r²SCAN+rVV10 gives Cs3Ag2BaBr9 [P-3m1] a Br 4p orbital occupancy per atom of 5.6 and a centroid of the occupied Br 4p PDOS (EF = 0) of -1.87 eV. DFT (r2SCAN) gives Ni2In9 [P2/m] a Ni 3d orbital occupancy per atom of 9.0, a centroid of the occupied Ni 3d PDOS (EF = 0) of -1.72 eV, an In 5s orbital occupancy per atom of 1.2, a centroid of the occupied In 5s PDOS (EF = 0) of -5.18 eV, an In 5p orbital occupancy per atom of 1.9 and a centroid of the occupied In 5p PDOS (EF = 0) of -3.37 eV. DFT (r2SCAN) gives Sc3Au2Ga4 [C2/m] a Ga 4p orbital occupancy per atom of 2.6 and a centroid of the occupied Ga 4p PDOS (EF = 0) of -3.41 eV. DFT (r2SCAN) predicts that La2MgGe3 [Pnma] has a Ge 4p orbital occupancy per atom of 3.1 and a centroid of the occupied Ge 4p PDOS (EF = 0) of -2.22 eV. r²SCAN+rVV10 predicts that C7H6N2S [P21/m] has a S 3p orbital occupancy per atom of 4.4 and a S 3p-band center vs. VBM (occupied states) of -1.70 eV. r²SCAN+rVV10 predicts that C16H13ClO2S [P-1] has a S 3p orbital occupancy per atom of 2.8, a S 3p-band center vs. VBM (occupied states) of -5.28 eV, a Cl 3p orbital occupancy per atom of 5.1 and a Cl 3p-band center vs. VBM (occupied states) of -3.45 eV. DFT (r2SCAN) gives Sc3Al4 [Immm] a Sc 3d orbital occupancy per atom of 1.9, a centroid of the occupied Sc 3d PDOS (EF = 0) of -1.45 eV, an Al 3p orbital occupancy per atom of 2.4 and a centroid of the occupied Al 3p PDOS (EF = 0) of -2.85 eV. DFT (r2SCAN) predicts that KCuHgF6 [P312] has a F 2p orbital occupancy per atom of 5.7 and a F 2p-band center vs. VBM (occupied states) of -2.18 eV. r²SCAN+rVV10 predicts that RbNaInI3 [P21/m] has a Rb 4p orbital occupancy per atom of 6.0, a Rb 4p-band center vs. VBM (occupied states) of -10.61 eV, an In 5s orbital occupancy per atom of 1.6, an In 5s-band center vs. VBM (occupied states) of -3.42 eV, an In 5p orbital occupancy per atom of 1.3 and an I 5p orbital occupancy per atom of 5.5. DFT (r2SCAN) gives Ta3GeC2 [P63/mmc] a Ta 5d orbital occupancy per atom of 3.9, a centroid of the occupied Ta 5d PDOS (EF = 0) of -4.34 eV, a Ge 4s orbital occupancy per atom of 1.4, a centroid of the occupied Ge 4s PDOS (EF = 0) of -9.53 eV, a Ge 4p orbital occupancy per atom of 2.8 and a centroid of the occupied Ge 4p PDOS (EF = 0) of -4.15 eV. DFT (r2SCAN) predicts that LaPd2SnSb [P4/nmm] has a Sb 5p orbital occupancy per atom of 3.5 and a centroid of the occupied Sb 5p PDOS (EF = 0) of -3.41 eV. r²SCAN+rVV10 gives Cs3RuO3 [Cmcm] a Cs 5p orbital occupancy per atom of 5.9, a Cs 5p-band center vs. VBM (occupied states) of -9.74 eV, a Ru 4d orbital occupancy per atom of 6.4, a Ru 4d-band center vs. VBM (occupied states) of -3.21 eV, an O 2p orbital occupancy per atom of 5.0 and an O 2p-band center vs. VBM (occupied states) of -4.28 eV. DFT (r2SCAN) gives YPtCuSi2 [I-4m2] a Si 3p orbital occupancy per atom of 3.1 and a centroid of the occupied Si 3p PDOS (EF = 0) of -3.97 eV. DFT (r2SCAN) gives YTiO3F [C2/m] an Y 4d orbital occupancy per atom of 1.1, an Y 4d-band center vs. VBM (occupied states) of -2.61 eV, a Ti 3d orbital occupancy per atom of 1.9, a Ti 3d-band center vs. VBM (occupied states) of -2.60 eV, an O 2p orbital occupancy per atom of 4.9 and an O 2p-band center vs. VBM (occupied states) of -1.65 eV. r²SCAN+rVV10 predicts that C10H5FN2 [P-1] has a F 2p orbital occupancy per atom of 5.3 and a F 2p-band center vs. VBM (occupied states) of -5.71 eV. DFT (r2SCAN) predicts that Au2InSn [Pmmn] has an Au 5d orbital occupancy per atom of 9.6, a centroid of the occupied Au 5d PDOS (EF = 0) of -5.11 eV, an In 5s orbital occupancy per atom of 1.4, a centroid of the occupied In 5s PDOS (EF = 0) of -5.46 eV, an In 5p orbital occupancy per atom of 2.0 and a centroid of the occupied In 5p PDOS (EF = 0) of -3.50 eV.